Simulation summary

formula, system, theory, remark, result
Si(111) with an overlayer of SiO₂, Si atom (bonded to 4 O at 1.60 to 1.62 Å; 4.0 Å from the defect's centre; 2.4 Å into the amorphous SiO2 from the interface) at interstitial H (charge -1; 0.6 Å into the amorphous SiO2 from the interface) in a stack, PBEsol ΔSCF on HSE06 geometries, atoms' shifts narrowly missed their lab check; one small model of the interface; a lower structure may be missing; the frozen core made Si's shifts 12% too large in test molecules, Si 2p chemical shift relative to the same atom in the absence of the defect -0.34 eV; initial-state contribution to the Si 2p core-level shift relative to the same atom without the defect -0.33 eV; final-state term of ΔE_B(Si 2p) relative to the same atom in the defect-free model -0.01 eV
Si, "hydrogen in an interstitial position neighboring indium on a lattice site, charge 0, atom: Si with 3 Si at 2.33 Å and 1 In at 2.51 Å, 2.5 Å from the defect", r²SCAN ΔSCF, such values missed their lab check; one k-point can split like atoms by about 0.3 eV; the frozen core may make Si's shifts 10 to 20% too large, Si 2p core-electron binding energy shift (ΔCEBE) relative to the pristine lattice -0.46 eV; initial-state contribution to the Si 2p core-level shift relative to the perfect crystal -0.39 eV; final-state contribution to the Si 2p core-level shift relative to the perfect crystal -0.07 eV
4H-SiC with a nitrided SiO₂ dielectric on its polar faces, Si atom (bonded to 4 O at 1.60 to 1.63 Å; 4.6 Å from the defect's centre; 4.9 Å into the amorphous SiO2 from the interface at the Si face (0001) of 4H-SiC) at interstitial H (charge +1; 1.6 Å into the amorphous SiO2 from the interface at the Si face (0001) of 4H-SiC) in a stack, r²SCAN ΔSCF on HSE06 geometries, atoms' shifts narrowly missed their lab check; one small model of the interface; the frozen core made Si's shifts 12% too large in test molecules, Si 2p chemical shift relative to the same atom in the absence of the defect 0.21 eV